First-principles data

Ca4AlBi intermetallic in #99, Y at the Ca position (5-fold site), 1 in 16 / SevenNet-l3i5 (machine-learned potential) / ΔE_sub 0.35 eV
indium gallium nitride InGaN2 in #160, Sn at the Ga position, 1 in 7 / revPBE (remark: doubtful: it includes the strain energy of another functional's geometry) / ΔE_sub 1.17 eV
tin platinum selenide SnPtSe4 in #164, N at the Se position (next to 3 Pt), 1 in 16 / PBE+D3(BJ) / ΔE_sub 3.68 eV
stannite Cu2ZnSnSe4, Pb at the Cu position, 1 in 8 / DFT-PBEsol / ΔE_sub 1.07 eV
yttrium scandium indium nitride Y2ScInN4 in #166, Sn at the Sc position, 1 in 4 / DFT-PBEsol / ΔE_sub 4.83 eV
LiRuGa2 in Fm-3m, Ag substituting for Li, 1 in 8 / DFT (LDA) (remark: doubtful: it includes the strain energy of another functional's geometry) / ΔE_sub 1.10 eV
indium gallium aluminum phosphide InGa3Al2P6 in #25, Zn at the Al position, 1 in 4 / DFT (LDA) (remark: doubtful: it includes the strain energy of another functional's geometry) / ΔE_sub 1.33 eV
NbSSe in #187, Ta at the Nb position (next to 6 S), 1 in 8 / PET-OMAD-S (machine-learned potential) (remark: doubtful: it includes the strain energy of another functional's geometry) / ΔE_sub 0.02 eV
scandium indium aluminum nitride Sc3InAlN5 in #160, Co at the Al position, 1 in 4 / DFT (r2SCAN) (remark: doubtful: it includes the strain energy of another functional's geometry) / ΔE_sub 2.99 eV
GeP, Te at the P position (site 1 of 3) in a sheet, 1 in 18 / MACE-MPA-0+D3(BJ) (machine-learned potential) / ΔE_sub -0.07 eV
KI in Immm, Se substituting for I, under -2.25% of biaxial strain in the (110) plane, 1 in 16 / DFT-PBEsol / ΔE_sub 2.70 eV
hafnium zirconium oxide HfZrO4 in #50, Ta at the Zr position, 1 in 4 / MACE-MPA-0 (machine-learned potential) / ΔE_sub 1.64 eV
rock-salt TaC, N at the C position, 1 in 16 / DFT-PBE (remark: doubtful) / ΔE_sub -0.78 eV
zirconium zinc phosphide ZrZnP in #157, S at the P position (next to 3 Zn and 6 Zr), 1 in 9 / SevenNet-l3i5 (machine-learned potential) / ΔE_sub -0.01 eV
WPt2 intermetallic in #71, Nb at the W position, 1 in 9 / DFT (r2SCAN) / ΔE_sub -1.35 eV
inverse spinel MgGa2O4 in #74, Zn at the Ga position (6-fold site), 1 in 8 / MACE-MPA-0 (machine-learned potential) / ΔE_sub 2.21 eV
Sc2PCl3 in #123, Hf at the Sc position, 1 in 8 / DFT-PBE (remark: doubtful: it includes the strain energy of another functional's geometry) / ΔE_sub 0.97 eV
corundum-type Ga2O3, In at the Ga position, 1 in 16 / PET-OMat-S (machine-learned potential) / ΔE_sub 1.02 eV
cadmium chloride CdCl2 in #12, Al at the Cd position, 1 in 12 / SevenNet-0+D3(BJ) (machine-learned potential) / ΔE_sub -1.54 eV
Sn2Si3Ge5 in #119, Al at the Si position (site 1 of 2), 1 in 9 / DFT-PBEsol / ΔE_sub 0.15 eV
WHfSe2Te2 in P-6m2, Bi substituting for Te, 1 in 8 / PET-MAD-S 1.6 (machine-learned potential) (remark: doubtful: it includes the strain energy of another functional's geometry) / ΔE_sub 1.46 eV
Ag4SSe in #38, Bi at the S position, 1 in 4 / DFT (LDA) (remark: doubtful: it includes the strain energy of another functional's geometry) / ΔE_sub 1.20 eV
NbWAl10 in P312, Si substituting for Al (site 2 of 5), 1 in 30 / PET-MAD-S 1.6 (machine-learned potential) / ΔE_sub 0.42 eV
Pt3Hg in Pm-3m, Ga substituting for Hg, 1 in 8 / DFT (r2SCAN) / ΔE_sub -1.83 eV
SiGe in #164, Bi at the Ge position (next to 4 Si), 1 in 16 / DFT-PBE / ΔE_sub 1.65 eV
calcium indium oxide CaIn2O4 in #141, Ag at the Ca position, 1 in 4 / DFT-PBE (remark: doubtful: it includes the strain energy of another functional's geometry) / ΔE_sub 6.68 eV
copper osmium oxide CuOsO3 in #167, Ag at the Cu position, 1 in 8 / DFT (LDA) (remark: doubtful: it includes the strain energy of another functional's geometry) / ΔE_sub 1.25 eV
Sr2MgB2S6 in #12, P at the S position (3-fold site), 1 in 18 / DFT-PBEsol / ΔE_sub 2.31 eV
CdZnSeTe in #160, Ga at the Zn position, 1 in 7 / DFT-PBE (remark: doubtful: it includes the strain energy of another functional's geometry) / ΔE_sub 0.78 eV
indium gallium phosphide In2GaP3 in #119, O at the P position (next to 4 In), 1 in 15 / SevenNet-l3i5 (machine-learned potential) / ΔE_sub -1.43 eV
InGaPAs in #160, Ge at the P position, 1 in 7 / PBEsol+D3(BJ) (remark: doubtful: it includes the strain energy of another functional's geometry) / ΔE_sub 1.51 eV
TiMoS2Te2 in P3m1, Sn substituting for Ti, 1 in 4 / DFT (r2SCAN) (remark: doubtful: it includes the strain energy of another functional's geometry) / ΔE_sub 3.72 eV